DFT results

Compound & Case & Theory & Remark & Result \\
\hline
clean (0001) surface of hexagonal La$_{2}$O$_{3}$ & Cl atom (bonded to 3 La of the surface) of reacted Si2Cl6 (split into Cl4Si2 (on La and O) and 2 × Cl (on La)), coverage 0.83 per nm² & PBEsol ΔSCF on r2SCAN+rVV10 geometries & not checked against measurements; other products may be lower; a little less sure, as it converged slowly & Cl 2p3/2 BE shift (reference: Cl attached to Si in Si$_{2}$Cl$_{6}$ vapor) -3.95 eV \\
α-cristobalite SiO$_{2}$(101) with 4.9 Q³ silanols/nm² & Cl atom (in ClHO2V; bonded to V) of the adsorbed product of the step O-VOCl2* + H2O → O-VOCl(OH)* + HCl (earlier: VOCl3 binds at O-H and loses Cl as HCl), coverage 0.61 per nm² & r2SCAN ΔSCF on r2SCAN+rVV10 geometries & not checked against measurements; the product may have lower forms & Cl 2p3/2 BE shift (reference: Cl attached to V in VOCl$_{3}$ vapor) -1.13 eV; initial-state component of the Cl 2p3/2 binding energy shift with respect to Cl bound to V in gaseous VOCl$_{3}$ -0.67 eV; final-state contribution to the Cl 2p3/2 core-level shift relative to Cl bonded to V in gas-phase VOCl$_{3}$ -0.46 eV \\
bare (0001) surface of α-Al$_{2}$O$_{3}$ & Cl atom (in Cl4Nb; bonded to Nb, and to Al of the surface; one of 2 alike) of reacted NbCl5 (split into Cl4Nb (on Al and O) and Cl (on Al)), coverage 0.73 per nm² & PBEsol ΔSCF on r2SCAN+rVV10 geometries & not checked against measurements; other products may be lower & Cl 2p3/2 CLS relative to gas-phase NbCl$_{5}$ (Cl bonded to Nb, averaged over 5 atoms) -1.34 eV \\
hydroxylated wz-ZnO(0001) (5.6 μ-OH nm⁻²) & Cl atom (bonded to O and Zn of the surface; accepting an H bond from O) of reacted Cl2 (split into Cl (on Zn) and Cl (on O and Zn)), coverage 0.92 per nm² & r2SCAN ΔSCF on r2SCAN+rVV10 geometries & not checked against measurements; the slab has an unscreened polarization field; other products may be lower; less sure, as electrons probably drifted into a level that the hole pulls down & Cl 2p3/2 binding energy shift relative to Cl bonded to Cl in gas-phase Cl$_{2}$ -3.99 eV; Cl 2p3/2 binding-energy shift due to final-state effects (relative to Cl bonded to Cl in Cl$_{2}$ gas) -2.21 eV \\
aminated monoclinic HfO$_{2}$(001) with 3.8 × 10¹⁴ cm⁻² bridging NH$_{2}$ and 3.8 × 10¹⁴ cm⁻² bridging OH & Cl atom (bonded to Hf, and to Hf of the surface; accepting an H bond from N; one of 2 alike) of intact adsorbed HfCl4, coverage 0.95 per nm² & PBEsol ΔSCF on r2SCAN+rVV10 geometries & not checked against measurements; the surface is metastable, as it has a lower form & Cl 2p3/2 BE shift (reference: Cl attached to Hf in HfCl$_{4}$ vapor) -3.00 eV \\
gaseous bismuth trichloride (BiCl3) & Cl atom (bonded to Bi; one of 3 alike), isolated molecule & all-electron r2SCAN ΔSCF on r2SCAN+rVV10 geometries & its lab check passed, but lacked some of these elements & Cl 2p3/2 BE shift (reference: Cl attached to H in HCl vapor) -1.97 eV \\
surface-hydroxylated m-ZrO$_{2}$($\bar{1}$11) (4.5 OH_br/nm²) & Cl atom (bonded to Si) of intact adsorbed SiHCl3, coverage 0.75 per nm² & PBEsol ΔSCF on r2SCAN+rVV10 geometries & not checked against measurements; at best metastable, as a reacted form is lower; a bond of the surface opens & Cl 2p3/2 BE shift (reference: Cl attached to Si in SiHCl$_{3}$ vapor) -3.40 eV \\
p(2×2) asymmetric-dimer reconstruction of clean Si(100) & Cl atom (bonded to Ta; Cl-Ta 2.30 Å) of intact adsorbed TaCl5, coverage 0.85 per nm² & HSE06 ΔSCF on r2SCAN+rVV10 geometries & not checked against measurements; partly dissociated, with a bond stretched by over 18%; at best metastable, as a reacted form is lower; less sure, as electrons probably drifted into a level that the hole pulls down; a charge-transfer final state, so the main line may lie higher & Cl 2p3/2 CLS relative to gas-phase TaCl$_{5}$ (Cl bonded to Ta, averaged over 5 atoms) -1.70 eV \\
bare Al(111) slab & Cl atom (bonded to Al of the surface) of the adsorbed product of the step AlCl3 → AlCl2* + Cl*, coverage 0.91 per nm² & RPBE ΔSCF on r2SCAN+rVV10 geometries & not checked against measurements; the product may have lower forms & Cl 2p3/2 binding energy shift relative to Cl bonded to Al in gas-phase AlCl$_{3}$ (work function of the adsorbate-free surface added) -4.29 eV \\